| Crystal | Symmetry | Case | Functional | Remark | Result |
|---|---|---|---|---|---|
| Y2Zn17 | R-3m | - | revTPSS | - | density of states within about 0.4 eV of the Fermi energy 0.241 states/eV per atom |
| GeSi12C | R3m | - | WC | - | density of states within about 0.4 eV of the Fermi energy 0.062 states/eV per atom |
| Pb3ZnHg2Te6 | Cmmm | - | GGA-PBEsol | - | density of states within about 0.4 eV of the Fermi energy 0.326 states/eV per atom |
| Y8AsP3Sb4 | I4/mmm | - | vdW-DF-C09 | - | density of states within about 0.4 eV of the Fermi energy 0.139 states/eV per atom |
| PdPt3Si4 | P-1 | - | HSE | - | density of states within about 0.4 eV of the Fermi energy 0.200 states/eV per atom |
| CrBi3Se6S2 | C2/m | on the lattice of CrSb3Se6S2 | mBEEF | - | density of states within about 0.4 eV of the Fermi energy 0.469 states/eV per atom; spin polarisation in the vicinity of the Fermi level 11.87 %; maximum local spin moment 2.867 Bohr magnetons |
| Mn2Ag2AsS6 | C2/m | spins alternating (100) planes | r²SCAN | - | density of states within about 0.4 eV of the Fermi energy 0.454 states/eV per atom; maximum local spin moment 3.068 Bohr magnetons |
| Mn4FeRu3Ni4Ga4 | P-43m | +1.5% uniaxial strain along [111], other dimensions held | r²SCAN | doubtful | density of states within about 0.4 eV of the Fermi energy 0.530 states/eV per atom; spin polarisation in the vicinity of the Fermi level 59.05 %; total energy per atom referenced to zero strain 3.043 meV/atom |
| Sc3RhGaAl2SnGe | Ima2 | - | r2SCAN+rVV10 | - | density of states within about 0.4 eV of the Fermi energy 0.332 states/eV per atom |
| C8H6N2O2Te4 | P-1 | at 1.5 GPa | vdW-DF-cx | - | density of states within about 0.4 eV of the Fermi energy 0.075 states/eV per atom |
| WRu6Si5 | Cmmm | - | GGA-PBEsol | - | density of states within about 0.4 eV of the Fermi energy 0.675 states/eV per atom; Hill-averaged shear modulus GH 91.53 GPa; aggregate Young's modulus Y (VRH) 247.2 GPa; Voigt-Reuss-Hill Poisson ratio ν_VRH 0.350; isotropic aggregate VP 6.293 km/s; polycrystalline transverse sound velocity 3.021 km/s |
| Nb2MoSe8 | C2/m | - | WC | - | density of states within about 0.4 eV of the Fermi energy 0.564 states/eV per atom |
| Hf4Ni4BiSb3 | Fmm2 | - | HSE06+D3(BJ) | - | density of states within about 0.4 eV of the Fermi energy 0.422 states/eV per atom |
| MnFe3B4 | C2/m | - | HISS | - | density of states within about 0.4 eV of the Fermi energy 0.220 states/eV per atom; spin polarisation in the vicinity of the Fermi level -10.13 %; maximum local spin moment 3.176 Bohr magnetons |
| Cu5Au5Sn2 | P2 | at 2.5 GPa | BEEF-vdW | - | density of states within about 0.4 eV of the Fermi energy 0.281 states/eV per atom |
| ZnMoN2 | P3m1 | - | LAK | - | density of states within about 0.4 eV of the Fermi energy 0.462 states/eV per atom |